{"formula": "Nb3WMo6", "sg": "P2_1/m", "xc": "DFT (r2SCAN)", "net magnetic moment [μB/atom]": 0.00}
{"formula": "BiSbS3", "sg": "Pnma", "xc": "HSE06+D3", "net magnetic moment [μB/atom]": 0.00}
{"formula": "Y2CuSi", "sg": "Amm2", "xc": "DFT-LDA", "net magnetic moment [μB/atom]": 0.00}
{"formula": "Ca7BiZr8(BO3)16", "sg": "P-1", "xc": "PBE0", "remark": "the magnetic order is undecided", "net magnetic moment [μB/atom]": 0.01}